At the rev-vdW-DF2 level, rhombohedral Co2SSe2 (R-3m, no. 166) shows a D_calc of 6.443 g/cc, an average nearest-neighbour interatomic distance of 2.337 Å, a unit-cell parameter a of 3.391 Å, a c lattice constant of 23.91 Å and an average Co-site bond length (6 nearest neighbors) of 2.367 Å. At the DFT-r2SCAN level, Cu5O8 (F-43m) (remark: doubtful) shows a D_calc of 5.438 g/cc, an average nearest-neighbour interatomic distance of 1.913 Å, a unit-cell parameter a of 8.166 Å and a mean first-shell distance at the Cu site of 1.945 Å. According to DFT-r2SCAN, monoclinic CuS (C2/m, no. 12) has a D_calc of 5.099 g/cc, an average nearest-neighbour interatomic distance of 2.251 Å, a unit-cell parameter a of 6.567 Å, a unit-cell edge length b of 3.385 Å, a c lattice constant of 6.096 Å and an average S-site bond length (3 nearest neighbors) of 2.264 Å. When CuS (covellite, P63/mmc) is measured, the density is 4.682 g/cm³ (X-ray). According to DFT-r2SCAN, orthorhombic BaBiCuS3 (Cmcm, no. 63) has a D_calc of 5.812 g/cc, an average nearest-neighbour interatomic distance of 2.580 Å, a unit-cell parameter a of 4.084 Å, a unit-cell edge length b of 13.47 Å, a c lattice constant of 10.51 Å and an average Bi-site bond length (6 nearest neighbors) of 2.813 Å. According to DFT-r2SCAN, hexagonal Zr3Ti3Sn2Ge (P-62m, no. 189) has a D_calc of 6.725 g/cc, an average nearest-neighbour interatomic distance of 2.748 Å, a unit-cell parameter a of 7.333 Å, a c lattice constant of 3.856 Å and an average Ge-site bond length (9 nearest neighbors) of 2.686 Å. According to DFT-r2SCAN, monoclinic ordered BaIrAl3.5Ga0.5 (P2/m, no. 10) has a D_calc of 5.874 g/cc, an average nearest-neighbour interatomic distance of 2.673 Å, a unit-cell parameter a of 7.816 Å, a unit-cell edge length b of 4.142 Å, a c lattice constant of 8.013 Å and a conventional unit cell angle β of 90.36 °. According to DFT-r2SCAN, hexagonal CoWAs2 (P6_3/mmc, no. 194) has a D_calc of 10.99 g/cc, an average nearest-neighbour interatomic distance of 2.409 Å, a unit-cell parameter a of 3.438 Å, a c lattice constant of 11.59 Å and an average As-site bond length (6 nearest neighbors) of 2.462 Å. At the DFT-r2SCAN level, MgCo2 (Fd-3m) shows a D_calc of 5.957 g/cc, an average nearest-neighbour interatomic distance of 2.549 Å, a unit-cell parameter a of 6.819 Å and an average Co-site bond length (6 nearest neighbors) of 2.411 Å. At the DFT-HSE06 level, Cd2Zn5S4Se3 (R3m) shows a D_calc of 4.765 g/cc, an average nearest-neighbour interatomic distance of 2.402 Å, a unit-cell parameter a of 3.998 Å, a c lattice constant of 69.26 Å and an average Cd-site bond length (4 nearest neighbors) of 2.570 Å. At the DFT-r2SCAN level, trigonal TaCrSi3C5 (P3m1, no. 156) shows a D_calc of 5.527 g/cc, an average nearest-neighbour interatomic distance of 1.924 Å, a unit-cell parameter a of 3.156 Å, a c lattice constant of 13.14 Å and an average Cr-site bond length (4 nearest neighbors) of 1.964 Å. According to rev-vdW-DF2, hexagonal WTaS4 (P-6m2, no. 187) has a D_calc of 7.317 g/cc, an average nearest-neighbour interatomic distance of 2.445 Å, a unit-cell parameter a of 3.245 Å, a c lattice constant of 12.27 Å and an average Ta-site bond length (6 nearest neighbors) of 2.459 Å. At the DFT-r2SCAN level, tetragonal CrZn3 (I4/mmm, no. 139) shows a D_calc of 7.235 g/cc, an average nearest-neighbour interatomic distance of 2.675 Å, a unit-cell parameter a of 3.874 Å, a c lattice constant of 15.18 Å and an average Zn-site bond length (12 nearest neighbors) of 2.721 Å. According to DFT-r2SCAN, rhombohedral ordered Cd0.75Zn0.25S0.5Te0.5 (R3m, no. 160) has a D_calc of 5.266 g/cc, an average nearest-neighbour interatomic distance of 2.542 Å, a unit-cell parameter a of 4.315 Å, a c lattice constant of 42.35 Å and an average Zn-site bond length (4 nearest neighbors) of 2.568 Å. According to DFT-HSE06, B3 BeS (+1% biaxial strain in the (001) plane) has a D_calc of 2.361 g/cc, an average nearest-neighbour interatomic distance of 2.109 Å, a smallest first-neighbour distance of sulfur of 2.109 Å, a distance from S to its farthest first-shell neighbor of 2.109 Å and a strain perpendicular to the (001) plane of -0.775 %. In the lab, unstrained BeS (ZnS type, F-43m) shows a density of 2.36 g/cm³. According to rev-vdW-DF2, trigonal ordered VSnS1.5Se2.5 (P3m1, no. 156) (spins alternating (10-10) planes) has a D_calc of 5.245 g/cc and an average nearest-neighbour interatomic distance of 2.554 Å. At the DFT-PBEsol level, tetragonal Sr2PdCoSi2 (P-4m2, no. 115) shows a D_calc of 4.789 g/cc, an average nearest-neighbour interatomic distance of 2.624 Å, a unit-cell parameter a of 3.988 Å, a c lattice constant of 8.650 Å and an average Pd-site bond length (4 nearest neighbors) of 2.354 Å. At the DFT-r2SCAN level, monoclinic MgCdPbSnTe4 (P2/m, no. 10) shows a D_calc of 6.613 g/cc, an average nearest-neighbour interatomic distance of 3.081 Å, a unit-cell parameter a of 7.657 Å, a unit-cell edge length b of 4.418 Å, a c lattice constant of 7.664 Å and a conventional unit cell angle β of 109.5 °. At the DFT-PBEsol level, tetragonal MnFe2In3 (P4/mmm, no. 123) (remark: not the ground state) shows a D_calc of 8.817 g/cc, an average nearest-neighbour interatomic distance of 2.787 Å, a unit-cell parameter a of 2.912 Å, a c lattice constant of 11.35 Å and an average Fe-site bond length (14 nearest neighbors) of 2.958 Å. According to DFT-PBEsol, cubic Pt3Sn (Fm-3m, no. 225) has a D_calc of 17.95 g/cc, an average nearest-neighbour interatomic distance of 2.765 Å, a unit-cell parameter a of 6.386 Å and an average Pt-site bond length (8 nearest neighbors) of 2.765 Å. According to r2SCAN+rVV10, HfTiMoS6 (R3) has a D_calc of 4.739 g/cc, an average nearest-neighbour interatomic distance of 2.446 Å, a unit-cell parameter a of 5.993 Å, a c lattice constant of 17.39 Å and an average Ti-site bond length (6 nearest neighbors) of 2.436 Å. At the DFT-r2SCAN level, monoclinic ordered Hf0.5Ti0.5VN (Pm, no. 6) (remark: doubtful: the cell's symmetry or starting geometry may have kept it from a lower structure) shows a D_calc of 8.121 g/cc, an average nearest-neighbour interatomic distance of 2.022 Å, a unit-cell parameter a of 4.865 Å, a unit-cell edge length b of 3.031 Å, a c lattice constant of 4.943 Å and a conventional unit cell angle β of 92.21 °. At the DFT-r2SCAN level, orthorhombic NbWMo (Cmme, no. 67) (at 16 GPa) shows a D_calc of 13.27 g/cc, an average nearest-neighbour interatomic distance of 2.687 Å and a shortest W nearest-neighbor distance of 2.683 Å. According to r2SCAN+D3(BJ), orthorhombic ScOI (Pmmn, no. 59) has a D_calc of 4.507 g/cc, an average nearest-neighbour interatomic distance of 2.352 Å, a unit-cell parameter a of 3.705 Å, a unit-cell edge length b of 3.978 Å, a c lattice constant of 9.393 Å and an average I-site bond length (2 nearest neighbors) of 2.875 Å. At the r2SCAN+rVV10 level, monoclinic NaZnI3 (C2/m, no. 12) shows a D_calc of 4.434 g/cc, an average nearest-neighbour interatomic distance of 2.725 Å, a unit-cell parameter a of 13.65 Å, a unit-cell edge length b of 10.76 Å, a c lattice constant of 4.788 Å and a conventional unit cell angle β of 91.27 °. According to r2SCAN+D3(BJ), triclinic C18H12As4 (P-1, no. 2) has a D_calc of 1.965 g/cc, an average nearest-neighbour interatomic distance of 1.211 Å, a unit-cell parameter a of 7.439 Å, a unit-cell edge length b of 7.743 Å and a c lattice constant of 8.964 Å. According to DFT-r2SCAN, Pd7Cd (Fm-3m) (-2.4% biaxial strain in the (110) plane) has a D_calc of 11.80 g/cc, an average nearest-neighbour interatomic distance of 2.723 Å, a smallest first-neighbour distance of cadmium of 2.723 Å, a distance from Cd to its farthest first-shell neighbor of 2.876 Å and a strain perpendicular to the (110) plane of 3.099 %. According to DFT-r2SCAN, orthorhombic Au5Al3 (Cmmm, no. 65) has a D_calc of 13.47 g/cc, an average nearest-neighbour interatomic distance of 2.720 Å, a unit-cell parameter a of 6.987 Å, a unit-cell edge length b of 8.645 Å, a c lattice constant of 4.350 Å and a mean first-shell distance at the Au site of 2.890 Å. At the DFT-PBEsol level, orthorhombic LaY2Zn6Al6 (Fmmm, no. 69) shows a D_calc of 5.261 g/cc, an average nearest-neighbour interatomic distance of 2.599 Å, a unit-cell parameter a of 5.805 Å, a unit-cell edge length b of 10.85 Å, a c lattice constant of 17.46 Å and an average La-site bond length (16 nearest neighbors) of 3.285 Å. According to DFT-HSE06, tetragonal BeCdSiO4 (I-4, no. 82) has a D_calc of 4.450 g/cc, an average nearest-neighbour interatomic distance of 1.710 Å, a unit-cell parameter a of 4.691 Å, a c lattice constant of 7.242 Å and an average Si-site bond length (4 nearest neighbors) of 1.632 Å. According to DFT-r2SCAN, tetragonal CoIrNi4Zn2C2 (I4/mmm, no. 139) has a D_calc of 9.812 g/cc, an average nearest-neighbour interatomic distance of 2.032 Å, a unit-cell parameter a of 5.339 Å, a c lattice constant of 7.607 Å and an average Ir-site bond length (2 nearest neighbors) of 1.993 Å. According to DFT-r2SCAN, tetragonal Na3OsS4 (I4/mmm, no. 139) has a D_calc of 3.894 g/cc, an average nearest-neighbour interatomic distance of 2.514 Å, a unit-cell parameter a of 7.174 Å, a c lattice constant of 6.420 Å and a mean first-shell distance at the Na site of 3.030 Å. According to DFT-r2SCAN, rhombohedral Sc4RhCo2Mg (R-3m, no. 166) has a D_calc of 5.221 g/cc, an average nearest-neighbour interatomic distance of 2.735 Å, a unit-cell parameter a of 4.544 Å, a c lattice constant of 22.67 Å and an average Mg-site bond length (8 nearest neighbors) of 2.864 Å.